Calculated properties

r2SCAN + SOC run on rhombohedral RaPH (R3m, #160) finished: valence-band spin splitting = 0.00 meV, conduction band spin-splitting energy = 4 meV, spin-splitting coefficient α for conduction electrons = 0.21 eV Å
r2SCAN + SOC run on monoclinic IrBiAs (P2₁/c, #14) finished: valence-band spin splitting = 0.00 meV, spin-splitting parameter α of the valence band = 0.00 eV Å, conduction band spin-splitting energy = 0.00 meV, spin-splitting coefficient α for conduction electrons = 0.00 eV Å
r2SCAN + SOC run on trigonal RbInSnCl₆ (P312, #149) finished: valence-band spin splitting = 11 meV, conduction band spin-splitting energy = 0.00 meV
r2SCAN + SOC run on monoclinic CsSb₂F₁₁ (P2₁/c, #14) finished: valence-band spin splitting = 0.00 meV, spin-splitting parameter α of the valence band = 0.00 eV Å, conduction band spin-splitting energy = 0.00 meV, spin-splitting coefficient α for conduction electrons = 0.00 eV Å
r2SCAN + SOC run on AsI3 (P-31m) finished: valence-band spin splitting = 0.00 meV, spin-splitting parameter α of the valence band = 0.00 eV Å, conduction band spin-splitting energy = 0.00 meV, spin-splitting coefficient α for conduction electrons = 0.00 eV Å
r2SCAN + SOC run on Hg2(H4TeO6)(H6TeO6)·2H2O (P-1) finished: valence-band spin splitting = 0.00 meV, spin-splitting parameter α of the valence band = 0.00 eV Å, conduction band spin-splitting energy = 0.00 meV, spin-splitting coefficient α for conduction electrons = 0.00 eV Å
r2SCAN + SOC run on tetragonal RuBi₄I₂ (I4/m, #87) finished: valence-band spin splitting = 0.00 meV, spin-splitting parameter α of the valence band = 0.00 eV Å, conduction band spin-splitting energy = 0.00 meV, spin-splitting coefficient α for conduction electrons = 0.00 eV Å
r2SCAN + SOC run on triclinic C₁₅H₁₄BrMnN₂O₃S (P-1, #2) finished: valence-band spin splitting = 0.00 meV, spin-splitting parameter α of the valence band = 0.00 eV Å, conduction band spin-splitting energy = 0.00 meV, spin-splitting coefficient α for conduction electrons = 0.00 eV Å
r2SCAN + SOC run on monoclinic ZnIn₂Te₂S₂ (C2, #5) finished: valence-band spin splitting = 9 meV, spin-splitting parameter α of the valence band = 0.19 eV Å, conduction band spin-splitting energy = 6 meV, spin-splitting coefficient α for conduction electrons = 0.31 eV Å
r2SCAN + SOC run on triclinic CdC₂O₄·3H₂O (P-1, #2) finished: valence-band spin splitting = 0.00 meV, spin-splitting parameter α of the valence band = 0.00 eV Å, conduction band spin-splitting energy = 0.00 meV, spin-splitting coefficient α for conduction electrons = 0.00 eV Å
r2SCAN + SOC run on C6H19N4O7P (P21) finished: valence-band spin splitting = 0.00 meV, conduction band spin-splitting energy = 0.00 meV
r2SCAN + SOC run on orthorhombic GaTaO₄ (Pna2₁, #33) finished: valence-band spin splitting = 3 meV, conduction band spin-splitting energy = 0.00 meV, spin-splitting coefficient α for conduction electrons = 0.07 eV Å
r2SCAN + SOC run on monoclinic C₅H₆N₂O₄ (C2/c, #15) finished: valence-band spin splitting = 0.00 meV, spin-splitting parameter α of the valence band = 0.00 eV Å, conduction band spin-splitting energy = 0.00 meV, spin-splitting coefficient α for conduction electrons = 0.00 eV Å
r2SCAN + SOC run on hexagonal BaCaTe₂ (P6₃/mmc, #194) finished: valence-band spin splitting = 0.00 meV, spin-splitting parameter α of the valence band = 0.00 eV Å, conduction band spin-splitting energy = 0.00 meV, spin-splitting coefficient α for conduction electrons = 0.00 eV Å
r2SCAN + SOC run on rhombohedral WMoO₆ (R3m, #160) finished: valence-band spin splitting = 0.00 meV, conduction band spin-splitting energy = 160 meV
r2SCAN + SOC run on trigonal CsKCeBr₆ (P-31c, #163) finished: valence-band spin splitting = 0.00 meV, spin-splitting parameter α of the valence band = 0.00 eV Å, conduction band spin-splitting energy = 0.00 meV, spin-splitting coefficient α for conduction electrons = 0.00 eV Å
r2SCAN + SOC run on monoclinic KLiInBr₃ (P2₁/m, #11) finished: valence-band spin splitting = 0.00 meV, spin-splitting parameter α of the valence band = 0.00 eV Å, conduction band spin-splitting energy = 0.00 meV, spin-splitting coefficient α for conduction electrons = 0.00 eV Å
r2SCAN + SOC run on rhombohedral Ca₂La₄Ti₅O₁₈ (R-3m, #166) finished: valence-band spin splitting = 0.00 meV, spin-splitting parameter α of the valence band = 0.00 eV Å, conduction band spin-splitting energy = 0.00 meV, spin-splitting coefficient α for conduction electrons = 0.00 eV Å
r2SCAN + SOC run on triclinic C₁₂H₁₀BiI₃N₂ (P-1, #2) finished: valence-band spin splitting = 0.00 meV, spin-splitting parameter α of the valence band = 0.00 eV Å, conduction band spin-splitting energy = 0.00 meV, spin-splitting coefficient α for conduction electrons = 0.00 eV Å
r2SCAN + SOC run on Cs2PdH6 (Fm-3m) finished: valence-band spin splitting = 0.00 meV, spin-splitting parameter α of the valence band = 0.00 eV Å, conduction band spin-splitting energy = 0.00 meV, spin-splitting coefficient α for conduction electrons = 0.00 eV Å
r2SCAN + SOC run on Cs2MgPo2 (Ibam) finished: valence-band spin splitting = 0.00 meV, spin-splitting parameter α of the valence band = 0.00 eV Å, conduction band spin-splitting energy = 0.00 meV, spin-splitting coefficient α for conduction electrons = 0.00 eV Å
r2SCAN + SOC run on cuspidine-type Sr₄Si₂O₇F₂ finished: valence-band spin splitting = 0.00 meV, spin-splitting parameter α of the valence band = 0.00 eV Å, conduction band spin-splitting energy = 0.00 meV, spin-splitting coefficient α for conduction electrons = 0.00 eV Å
r2SCAN + SOC run on Cs5GeP3 (Pnma) finished: valence-band spin splitting = 0.00 meV, spin-splitting parameter α of the valence band = 0.00 eV Å, conduction band spin-splitting energy = 0.00 meV, spin-splitting coefficient α for conduction electrons = 0.00 eV Å
r2SCAN + SOC run on Ag2SbBS4 (Pmn21) finished: valence-band spin splitting = 0.00 meV, conduction band spin-splitting energy = 24 meV
r2SCAN + SOC run on orthorhombic Al₂HfO₅ (Cmcm, #63) finished: valence-band spin splitting = 0.00 meV, spin-splitting parameter α of the valence band = 0.00 eV Å, conduction band spin-splitting energy = 0.00 meV, spin-splitting coefficient α for conduction electrons = 0.00 eV Å
r2SCAN + SOC run on monoclinic Cs₆BrCl₅ (C2/m, #12) finished: valence-band spin splitting = 0.00 meV, spin-splitting parameter α of the valence band = 0.00 eV Å, conduction band spin-splitting energy = 0.00 meV, spin-splitting coefficient α for conduction electrons = 0.00 eV Å
r2SCAN + SOC run on tetragonal MgTiN₂ (I4₁/amd, #141) finished: valence-band spin splitting = 0.00 meV, spin-splitting parameter α of the valence band = 0.00 eV Å, conduction band spin-splitting energy = 0.00 meV, spin-splitting coefficient α for conduction electrons = 0.00 eV Å
r2SCAN + SOC run on monoclinic BiNb₃O₉ (P2₁/m, #11) finished: valence-band spin splitting = 0.00 meV, spin-splitting parameter α of the valence band = 0.00 eV Å, conduction band spin-splitting energy = 0.00 meV, spin-splitting coefficient α for conduction electrons = 0.00 eV Å
r2SCAN + SOC run on Cs(UO2)2(C2O4)2(OH)·H2O (P21/m) finished: valence-band spin splitting = 0.00 meV, spin-splitting parameter α of the valence band = 0.00 eV Å, conduction band spin-splitting energy = 0.00 meV, spin-splitting coefficient α for conduction electrons = 0.00 eV Å
r2SCAN + SOC run on monoclinic C₆H₁₆F₄N₂Si (P2₁, #4) finished: valence-band spin splitting = 0.00 meV, conduction band spin-splitting energy = 0.00 meV
r2SCAN + SOC run on FrMgInF6 (Imma) finished: valence-band spin splitting = 0.00 meV, spin-splitting parameter α of the valence band = 0.00 eV Å, conduction band spin-splitting energy = 0.00 meV, spin-splitting coefficient α for conduction electrons = 0.00 eV Å
r2SCAN + SOC run on BiHgO2Cl (P21/m) finished: valence-band spin splitting = 0.00 meV, spin-splitting parameter α of the valence band = 0.00 eV Å, conduction band spin-splitting energy = 0.00 meV, spin-splitting coefficient α for conduction electrons = 0.00 eV Å